hybrid DFT (HSE06) gives orthorhombic Sr2GeO4 (space group No. 40) a volume per atom of 15.6 Å^3/atom.
SCAN+rVV10 gives MgLu3O (space group Pm-3m) (+1% biaxial strain in the (111) plane) a density of states N(E) averaged over approximately EF ± 0.2 eV of 0.489 states/eV per atom, a ΔE vs. the undeformed cell of 1.569 meV per atom and an average in-plane stress (tensile positive) of 1.670 GPa.
DFT (LDA) predicts that GaAlP2 (space group P-4m2) (-2.4% biaxial strain in the (110) plane) has a ΔE vs. the undeformed cell of 10.35 meV per atom and an average in-plane stress (tensile positive) of -3.549 GPa.
HSE12+SOC predicts that hexagonal BaPbSe2 (space group No. 194) (constrained to the BaCaSe2 lattice) has a calculated band gap of 1.74 eV.